DFT results

Within HSE06, KLiInAs2 [C2/m] is found to have a calculated band gap of 0.60 eV. N5Sr5V [#57] was studied in HSE06, where its calculated band gap equals 2.33 eV. Ac2MgMnO6 [#225] was studied in HSE06, where its calculated band gap equals 3.88 eV. Within HSE06, Cs2PuCl4F2 [C2/m] is found to have a calculated band gap of 3.15 eV. Ba2CaPbSe4 [P2/m] was studied in HSE06, where its calculated band gap equals 2.65 eV. Within HSE06, Mg5Rh6Sn [#65] is found to have a calculated band gap of 0.00 eV. Within HSE06, F2FrH4N [#62] is found to have a calculated band gap of 7.20 eV. Within HSE06, NdRb3Se6Tb2 [#12] (remark: 4f levels left out) is found to have a calculated band gap of 2.67 eV. C10H12ClNO3 [#4] was studied in HSE06, where its calculated band gap equals 4.75 eV. Within HSE06, O7Si2Ti2 [#12] is found to have a calculated band gap of 3.16 eV. Within r²SCAN, C2Cs2O6Pt [#12] is found to have a calculated band gap of 1.72 eV. C18H48Si4Sn [#146] was studied in HSE06, where its calculated band gap equals 5.38 eV.